Q: What does r2SCAN with HSE06 band edges give for the nitrogen self-interstitial in Sr2TaN3 [Cmc2_1]?
A: The emission width at 300 K (hole capture at charge -1) is 0.59 eV.

Task: estimate the HSE06 result for Ge on Ga's site in beta-Ga2O3 [C2/m] (remark: shallow levels aren't counted).
Answer: only stable charge 1 e

Q: What does r2SCAN+rVV10 give for a (010) slab of K(NH3)2NH2 [C222_1] (2 H termination above 2 N, from the bulk band edges)?
A: The electron affinity is 0.44 eV.

Q: What does HSE06 give for the (010) surface of wolframite-type MnMoO4 [P2/c] (ending in 2 O over Mn, from the bulk band edges)?
A: The ionization potential is 6.50 eV.

Q: What does HSE06 give for the vacancy-phosphorus pair (v_Te–P_Te) in sphalerite-type CdTe (remark: the host may rearrange around P_Te–v_Te(-1))?
A: The binding energy (positive if they attract) (P_Te(-1) + v_Te(0) → P_Te–v_Te(-1)) is 0.19 eV.

Task: estimate the r2SCAN+rVV10 result for Ba2RhIn [Cm].
Answer: layer thickness between outermost nuclei 4.23 Å, layer spacing in the crystal 8.40 Å and shortest contact between layers 4.80 Å

Q: What does r2SCAN give for a neutral O vacancy in TiGeO4 [Cmmm] (site 4h at 0.2 0 0.5, O-rich)?
A: The formation energy is 4.51 eV.

Q: What does r2SCAN give for the (01-12) surface of Y2Fe17C3 [R-3m] (ending in 3 Fe over 2 Fe and, on the other side, ending in Fe3C over 3 Fe)?
A: The mean surface energy is 2.33 J/m² and the mean tensile surface stress averaged over directions is 0.9 N/m.

Q: What does r2SCAN with HSE06 band edges give for an oxygen vacancy defect in Li8Ta2O9 [P-1] (2i site at (0.42, 0.36, 0.06), under the growth conditions most favorable for the defect)?
A: The formation energy with Fermi level at valence band top (charge +2) is -6.33 eV, the formation energy with Fermi level at valence band top (charge +1) is -2.62 eV, the formation energy with Fermi level at valence band top (charge 0) is 1.85 eV and the formation energy with Fermi level at valence band top (charge -1) is 7.21 eV.

Q: What does r2SCAN give for a (001) slab of CaPtSi [Pnma] (Ca termination above Pt)?
A: The surface energy is 1.25 J/m².

Task: estimate the r2SCAN result for a (001) slab of CaSn [Cmcm] (a half-occupied layer of CaSn termination above CaSn).
Answer: surface energy 0.74 J/m²

Task: estimate the r2SCAN with HSE06 band edges result for C on O's site in Lu2O2(O2) [C2/m] (site 4i at 0.4 0 0.55).
Answer: unpaired electrons (charge +2) 0.00, unpaired electrons (charge -1) 1 and unpaired electrons (charge -2) 0.00